Within rev-vdW-DF2, the reaction RuO3* → RuO2* + O* on Ru(0001) (remark: this method puts whole depositions too far uphill) is found to have a ΔE_r (each adsorbed species calculated separately) of -0.76 eV.